First-principles data

compound  system  method  remark  result
MoBr₂_ads on molybdenum (321)  -  RPBE//rev-vdW-DF2  the same calculation in rev-vdW-DF2 missed its lab check; some starts fell apart, so it may be short-lived  formation energy E_f with respect to solid molybdenum and gaseous HBr and H₂ -3.43 eV
F_i in a-InGaZnO₄ (quench rate 270 K/ps)  site occupied as fluoride at defect charge -1, F bound 2.04 Å from Zn and 2.15 Å from In, electron chemical potential at the CBM, ½F₂ reference state  HSE06 (relaxed in HSE06)  a learned potential made the glass; not checked against measurements; one site in one model  formation energy in charge state -1 -3.58 eV
Ru(C2H5)(CO)2 adsorbed on Ru(0001)  -  RPBE//rev-vdW-DF2  the same calculation in rev-vdW-DF2 missed its lab check  energy of formation from Ru(s), CH₄(g), H₂O(g) and H₂(g) 4.96 eV